Simulation summary

PtIr<sub>2</sub>V<sub>3</sub> [P4/mmm, no. 123] by r2SCAN meta-GGA -> volume 13.8 Å³/atom
NiVSbO6 [P-31c] by r2SCAN+U -> volume 10.7 Å³/atom
PdRhFeMg [F-43m, no. 216] by r2SCAN meta-GGA -> volume 14.2 Å³/atom
TiNbGaC [P63mc] by r2SCAN meta-GGA -> volume 14.0 Å³/atom